First-principles data

crystal & space group & system & experimental value & theory & result \\
\hline
monoclinic silicon dioxide & Cc, #9 & under 6 GPa pressure & SiO2 (tridymite, Cc) at ambient pressure: density = 2.3 g/cm³ & DFT-PBEsol & ρ$_{calc}$ 2.657 g/cc; average nearest-neighbour interatomic distance 1.608 Å; distance from oxygen to the closest atom in its first coordination shell 1.598 Å; longest O–neighbour distance in the first coordination sphere 1.629 Å; relative change in volume ΔV/V$_{0}$ -19.28 % \\
orthorhombic hafnium titanate & Pmmm, #47 & +6.75% [001]/[100] shear strain & - & DFT-r2SCAN & strain energy 17.90 meV atom⁻¹; τ 7.405 GPa \\